compound, space group, system, method, result
rhombohedral Gd3BiO6, "R-3, rhombohedral", -, DFT-r2SCAN, surface energy weighted by Wulff facet area fractions 0.50 J/m^2; percentage of total facet area from the dominant form in the equilibrium morphology 60 %; elongation of the equilibrium crystal shape 1
monoclinic KSr2Si2PN6, "P21/c, monoclinic", -, DFT-PBEsol, surface energy weighted by Wulff facet area fractions 0.54 J/m^2; percentage of total facet area from the dominant form in the equilibrium morphology 75 %; degree of flatness of the equilibrium particle shape 5.54; elongation of the equilibrium crystal shape 1.03; Wadell sphericity of the Wulff polyhedron 0.58; formation energy ΔEf for a 5 nm crystallite -0.999 eV/atom
hexagonal CsHf2GeTe2, "P63/mmc, hexagonal", face: (0 0 1), r²SCAN+rVV10, surface energy weighted by Wulff facet area fractions 0.64 J/m^2; degree of flatness of the equilibrium particle shape 1.46; elongation of the equilibrium crystal shape 1; formation energy ΔEf for a 5 nm crystallite -0.835 eV/atom; relative area of the {0001} form in the equilibrium morphology 41 %
chalcopyrite AgGaS2, I-42d, face: (0 0 1), r²SCAN+rVV10, surface energy weighted by Wulff facet area fractions 0.61 J/m^2; percentage of total facet area from the dominant form in the equilibrium morphology 39 %; degree of flatness of the equilibrium particle shape 1; elongation of the equilibrium crystal shape 1.15; Wadell sphericity of the Wulff polyhedron 0.93; formation energy ΔEf for a 5 nm crystallite -0.517 eV/atom
tetragonal NaNb8In, "P4/nmm, tetragonal", -, r²SCAN+rVV10, surface energy weighted by Wulff facet area fractions 0.74 J/m^2; percentage of total facet area from the dominant form in the equilibrium morphology 75 %; degree of flatness of the equilibrium particle shape 5.49; elongation of the equilibrium crystal shape 1; Wadell sphericity of the Wulff polyhedron 0.58; formation energy ΔEf for a 5 nm crystallite 0.180 eV/atom
Ti31S32, Cm, -, DFT-r2SCAN, surface energy weighted by Wulff facet area fractions 1.03 J/m^2; percentage of total facet area from the dominant form in the equilibrium morphology 55 %; degree of flatness of the equilibrium particle shape 2.08; elongation of the equilibrium crystal shape 1.19; Wadell sphericity of the Wulff polyhedron 0.78; formation energy ΔEf for a 5 nm crystallite -1.486 eV/atom
cubic In4SnTe4, "Pa-3, cubic", -, r²SCAN+rVV10, surface energy weighted by Wulff facet area fractions 0.50 J/m^2; percentage of total facet area from the dominant form in the equilibrium morphology 41 %; degree of flatness of the equilibrium particle shape 1; elongation of the equilibrium crystal shape 1; Wadell sphericity of the Wulff polyhedron 0.96; formation energy ΔEf for a 5 nm crystallite -0.243 eV/atom
BaYPd2, Pmmn, -, DFT-r2SCAN, surface energy weighted by Wulff facet area fractions 0.41 J/m^2; percentage of total facet area from the dominant form in the equilibrium morphology 59 %; degree of flatness of the equilibrium particle shape 3.03; elongation of the equilibrium crystal shape 1.02; Wadell sphericity of the Wulff polyhedron 0.74; formation energy ΔEf for a 5 nm crystallite -0.599 eV/atom
hexagonal SrIrO3, "P6322, hexagonal", -, DFT-r2SCAN, surface energy weighted by Wulff facet area fractions 0.83 J/m^2; percentage of total facet area from the dominant form in the equilibrium morphology 68 %; degree of flatness of the equilibrium particle shape 1; elongation of the equilibrium crystal shape 2.11; Wadell sphericity of the Wulff polyhedron 0.87; formation energy ΔEf for a 5 nm crystallite -1.695 eV/atom
tetragonal TaMo13As, "P4/nmm, tetragonal", -, DFT-PBEsol, surface energy weighted by Wulff facet area fractions 1.12 J/m^2; percentage of total facet area from the dominant form in the equilibrium morphology 74 %; degree of flatness of the equilibrium particle shape 5.33; elongation of the equilibrium crystal shape 1; Wadell sphericity of the Wulff polyhedron 0.59; formation energy ΔEf for a 5 nm crystallite 0.177 eV/atom
monoclinic MgScGaO4, "P2/m, monoclinic", -, DFT-r2SCAN, surface energy weighted by Wulff facet area fractions 0.81 J/m^2; percentage of total facet area from the dominant form in the equilibrium morphology 52 %; degree of flatness of the equilibrium particle shape 1.99; elongation of the equilibrium crystal shape 1.05; Wadell sphericity of the Wulff polyhedron 0.78; formation energy ΔEf for a 5 nm crystallite -2.885 eV/atom
CsSc3O5, Pnma, -, DFT-r2SCAN, surface energy weighted by Wulff facet area fractions 0.83 J/m^2; percentage of total facet area from the dominant form in the equilibrium morphology 50 %; degree of flatness of the equilibrium particle shape 1.16; elongation of the equilibrium crystal shape 1.23; Wadell sphericity of the Wulff polyhedron 0.90; formation energy ΔEf for a 5 nm crystallite -3.347 eV/atom
trigonal Ti6C5, "P3112, trigonal", -, DFT-r2SCAN, surface energy weighted by Wulff facet area fractions 2.01 J/m^2; percentage of total facet area from the dominant form in the equilibrium morphology 99 %; degree of flatness of the equilibrium particle shape 1; elongation of the equilibrium crystal shape 1; Wadell sphericity of the Wulff polyhedron 0.81; formation energy ΔEf for a 5 nm crystallite -0.778 eV/atom
triclinic TlBO2, "P-1, triclinic", -, DFT-r2SCAN, surface energy weighted by Wulff facet area fractions 0.13 J/m^2; percentage of total facet area from the dominant form in the equilibrium morphology 35 %; degree of flatness of the equilibrium particle shape 1.46; elongation of the equilibrium crystal shape 1.31; Wadell sphericity of the Wulff polyhedron 0.82; formation energy ΔEf for a 5 nm crystallite -1.917 eV/atom
K5As4, I41/a, -, r²SCAN+rVV10, surface energy weighted by Wulff facet area fractions 0.28 J/m^2; percentage of total facet area from the dominant form in the equilibrium morphology 28 %; degree of flatness of the equilibrium particle shape 1; elongation of the equilibrium crystal shape 1.29; Wadell sphericity of the Wulff polyhedron 0.93; formation energy ΔEf for a 5 nm crystallite -0.411 eV/atom
trigonal LiW4Si9P15, "P-3m1, trigonal", -, r²SCAN+rVV10, surface energy weighted by Wulff facet area fractions 0.61 J/m^2; percentage of total facet area from the dominant form in the equilibrium morphology 74 %; degree of flatness of the equilibrium particle shape 5.26; elongation of the equilibrium crystal shape 1; Wadell sphericity of the Wulff polyhedron 0.60; formation energy ΔEf for a 5 nm crystallite -0.145 eV/atom